Computed values

1. YZrPt (P4/nmm): WC DOS within ~0.2 eV of E_F 0.961 states/eV per atom
2. Sc2GeTe (R3m): PET-OMat-S (machine-learned potential) Voigt–Reuss–Hill shear modulus 33.62 GPa, Young's modulus (Voigt–Reuss–Hill average) 85.94 GPa, energy relative to the P63/mmc phase 80.97 meV per atom, ν (Hill average) 0.278, polycrystalline longitudinal elastic wave velocity v_l 4.653 km/s, v_t (polycrystal) 2.580 km/s
3. La3Zn2 (No. 71): r²SCAN theoretical density 6.437 g/cm³, avg. NN distance r_NN 2.999 Å, unit-cell edge length a 5.028 Å, b 7.054 Å, unit cell dimension c 7.965 Å, average distance from the Zn site to its 9 nearest neighbors 3.207 Å
4. ScGe2InSe5 (No. 156): r²SCAN DOS within ~0.2 eV of E_F 0.276 states/eV per atom
5. PdCd (Pmma), on the lattice of PdAg: rSCAN DOS within ~0.4 eV of E_F 0.267 states/eV per atom
6. KBeSb (No. 187): HSE06 average electron effective mass 0.42 m0
7. Al5PSb4 (R3m), at 4.5 GPa: r²SCAN atomic volume 25.9 Å3/atom
8. ordered Si0.5Ge0.1Sn0.4 (No. 160): GFN1-xTB (tight binding) bulk modulus B 66 GPa
9. Ti2PtAl3 (Cmmm): EAM (force field) (remark: doubtful: it relaxed to a cell whose proportions differ from the given one's by over 8%) lowest zone-center optical phonon frequency (negative if imaginary) 81.64 cm⁻¹
10. aluminum tetraoxycarbide (No. 36): PBEsol (remark: without LO-TO splitting) highest Γ-point phonon frequency 892 cm⁻¹
11. CdZn3S2Se2 (Amm2): r²SCAN static dielectric constant 9.4
12. Al4Ge (No. 87): LDA DOS within ~0.2 eV of E_F 0.394 states/eV per atom
13. ordered Mg0.5Zn0.25Cd0.25Te (No. 6), -1.2% (001) biaxial strain: PBEsol calculated band-gap energy 1.48 eV
14. Ta2GaC (No. 160): PET-MAD-S 1.6 (machine-learned potential) bulk modulus B 170 GPa
15. Fe6ZnGe (No. 123): LDA DOS within ~0.2 eV of E_F 0.919 states/eV per atom, spin polarization ratio near the Fermi energy 3.47 %, largest local magnetic moment (spin contribution) 2.168 Bohr magnetons
16. SrRhIrGe2 (I-4m2): PBEsol bulk modulus B 105 GPa
17. GaAlNAs (No. 156), 9 GPa: PBEsol DOS within ~0.2 eV of E_F 0.142 states/eV per atom, direction-averaged Drude plasma frequency 2.809 eV, basal-plane Drude plasma energy ħω_p 3.065 eV, c-axis Drude plasma frequency 2.209 eV, directionally averaged resistivity–mean free path product 38.57 10⁻¹⁶ Ω m², (ρλ)_ab 31.08 10⁻¹⁶ Ω m²
18. ordered Mg0.5Cd0.5S0.5Se0.5 (No. 25): PBEsol (remark: without LO-TO splitting) highest Γ-point phonon frequency 334 cm⁻¹
19. ordered InP0.4As0.6 (No. 160): PBEsol atomic volume 27.0 Å3/atom
20. SrAg2S2 (P-3m1): PBEsol (remark: doubtful) static dielectric constant 15.1
21. LiScSeTe (No. 156): r2SCAN+rVV10 calculated band-gap energy 1.33 eV
22. LiO8 (No. 5), -1.6% (001) biaxial strain: HSEsol (remark: doubtful: the k-mesh, or the interpolation on it, may be too coarse) DOS within ~0.2 eV of E_F 0.187 states/eV per atom
23. NdOs2Al2B (No. 123): PET-OMat-S (machine-learned potential) atomic volume 16.6 Å3/atom
24. ordered GeS0.5Te0.5 (No. 8): PBEsol calculated minimum direct band gap 0.401 eV